Simulation summary

Calculations on Zr₃Te₅Se in #146 (using the Pt₃Te₅Se cell parameters) with HSE06+D3(BJ) yield a density of states within about 0.2 eV of the Fermi level of 0.309 states/eV per atom.
With SCAN+rVV10, we obtain for Al2PSb in Cm a volume of 24 Å³/atom.